First-principles data

Formula & Symmetry & Functional & Result \\
\hline
YAu7Zn5 & Imm2 & r2SCAN & formation energy -0.39 eV per atom \\
kagome metal Bi$_5$CsTi$_3$ & - & r²SCAN+rVV10 & n(Cs 5p) per atom summed over filled states 6.0; centroid of the occupied Cs 5p PDOS (E$_F$ = 0) -9.62 eV; n(Ti 3d) per atom summed over filled states 3.0; centroid of the occupied Ti 3d PDOS (E$_F$ = 0) -1.28 eV; n(Bi 6s) per atom summed over filled states 1.8; centroid of the occupied Bi 6s PDOS (E$_F$ = 0) -10.90 eV \\
As$_4$Ru$_6$Y & P-6m2 & r2SCAN & formation energy -0.50 eV per atom \\
Ni$_2$Pt$_5$Y$_2$Zn & P4/mbm & r2SCAN & n(Zn 3d) per atom summed over filled states 10; centroid of the occupied Zn 3d PDOS (E$_F$ = 0) -7.14 eV \\
NaO$_3$RbSn & C2/c & HSE06 & computed bandgap energy 3.76 eV \\
BiSbTh & P4/nmm & r²SCAN+rVV10 & cell volume per atom 30.7 Å³/atom \\
CuMgSc$_4$ & P4/mmm & r2SCAN & nearest-neighbour Sc–Cu distance 2.82 Å; nearest-neighbour Sc–Mg distance 3.21 Å \\
FeGaNNi$_2$ & P4/mmm & r2SCAN & unscreened plasma energy of the conduction electrons 2.83 eV; minimum unscreened plasma energy over polarizations 2.76 eV; first (lowest) plasmon energy 15.93 eV; α$_s$ (opaque sample) 52 %; T$_{lum}$ (film thickness 10 nm) 33 %; spectral width of the hyperbolic regime 0.00 eV \\